When undoped LiNbO3 (R3c) is measured, the band gap is 4.0 eV (approximate value). At the GW (G₀W₀@r2SCAN) level, Cu substituting for Li in ferroelectric LiNbO3 [R3c] (12.5% Cu) shows a computed widest gap near the Fermi level of 2.887 eV and a computed gap between filled and empty levels of 2.887 eV.

At the r2SCAN level, a Sn-on-In substitution (site 2 of 5) in AlAs4In5Sb2 [P3m1] (1/15 substitution) (remark: doubtful) shows a substitution energy of 1.0 eV.

At the PBEsol level, a (110)-oriented surface of GdPtSi [I41md] (d_slab = 4.3 Å) shows a work function of 3.5 eV.

According to HSE06, V3B4 [C2/m] has a computed band gap of 0.0 eV.

According to HSE06+D3, a sheet of HfSe8Zr3 [R-3m] (2 monolayers) has an ionization potential of 6.1 eV.

According to PBEsol, a neutral Cu-site vacancy in CsCu4Se3 [P4/mmm] (32-atom simulation cell) has a density of states within about 0.4 eV of the Fermi level of 0.538 states/eV per atom.

At the r2SCAN+D3(BJ)+SOC level, BaGa4Pd2Rh [R-3m] (remark: doubtful: it includes the strain energy of another functional's geometry) shows a formation energy of -0.6 eV/atom.

According to LDA, a (11-20)-oriented surface of Al4CoRhRu2 [R3m] (d_slab = 8.3 Å) has a work function of 5.0 eV.

At the r2SCAN+D3(BJ)-ATM level, a (10-10)-oriented surface of AlLa6Te2 [P-62m] (d_slab = 7.5 Å) shows a work function of 2.9 eV.

According to PBEsol, MgCu2O4 [Imma] has a density of states within about 0.4 eV of the Fermi level of 0.748 states/eV per atom, a spin polarisation near the Fermi level of -4.01 % and a largest spin moment on one atom of 0.089 μB.

At the HSE06 level, a W-on-Nb substitution in AuNb3 [Pm-3n] (1/24 substitution) (remark: doubtful: the cells may differ in a second way, such as a distortion that only some of them made, so their differences needn't come from the stated change) shows a density of states within about 0.4 eV of the Fermi level of 0.940 states/eV per atom.

According to r2SCAN, a (001)-oriented surface of Ga2IrSc [P21/m] (d_slab = 14.4 Å) has a computed band gap of 0.0 eV.